2H-WS2, substitutional C on the W site by DD-RSH-CAM (remark: a further charge may be stable) => highest stable charge q 0.00 e
As1 Ge1 Se1 (space group #52), interstitial Ru by DD-RSH-CAM (remark: a lower state may be missing; a further charge may be stable; this method missed its lab check) => highest stable charge q 2 e
zinc-blende CdS, substitutional Bi on the S site by HSE06 (remark: a further charge may be stable; a charge may not be stable; not checked against measurements) => highest stable charge q 5 e
MgZnSe2 (space group P-4m2), interstitial W, an ordered alloy by HSE06 (remark: a lower state may be missing; a further charge may be stable; this method missed its lab check) => highest stable charge q 3 e, minimum stable charge state 0.00 e
α-BeO, substitutional Nb on the Be site by HSE06 => highest stable charge q 3 e, minimum stable charge state -4 e
ordered ZnSe0.25S0.75 (space group #215), substitutional Sr on the Zn site, chemically ordered alloy by DD-RSH-CAM (remark: a charge may not be stable; a further charge may be stable) => highest stable charge q 2 e, minimum stable charge state 0.00 e
ordered In0.5Al0.5P (space group #115), substitutional Sr on the Al site by r²SCAN with HSE06 band edges (remark: this method missed its lab check) => highest stable charge q 0.00 e, minimum stable charge state -1 e
ordered In0.125Al0.875N (space group #8), substitutional Ce on the In site, chemically ordered alloy by DD-RSH-CAM (remark: a charge may not be stable; a further charge may be stable; not checked against measurements) => highest stable charge q 1 e
ordered In0.25Al0.75P (space group #215), substitutional Bi on the In site, chemically ordered alloy by HSE06 => highest stable charge q 2 e, minimum stable charge state 0.00 e
ordered AlSb0.5As0.5 (space group #115), substitutional I on the Sb site, chemically ordered alloy by r²SCAN+rVV10 with HSE06 band edges (remark: a further charge may be stable) => highest stable charge q 2 e, minimum stable charge state 0.00 e
rhombohedral Bi2Te3 (space group #166), substitutional Nb on the Bi site by DD-RSH-CAM (remark: a charge may not be stable; this method missed its lab check) => highest stable charge q 2 e, minimum stable charge state -1 e
ordered Ga0.25Al0.75P (space group #215), substitutional Re on the Ga site, chemically ordered alloy by DD-RSH-CAM => highest stable charge q 2 e, minimum stable charge state -1 e
ordered In0.25Al0.75As (space group #215), substitutional Ni on the In site, chemically ordered alloy by DD-RSH-CAM (remark: this method missed its lab check) => highest stable charge q 0.00 e, minimum stable charge state -1 e
HfZrO4 (space group P21), Ag on Zr's site, an ordered alloy by DD-RSH-CAM => highest stable charge q 1 e, minimum stable charge state -3 e
B-Nb2O5, interstitial F by DD-RSH-CAM (remark: a lower state may be missing; a charge may not be stable; the guest may have taken a host atom's site; a further charge may be stable; this method missed its lab check) => highest stable charge q 4 e
ordered Sc0.125Al0.875N (space group #8), substitutional Pb on the Sc site, chemically ordered alloy by HSE06 (remark: this method missed its lab check) => highest stable charge q 1 e, minimum stable charge state -1 e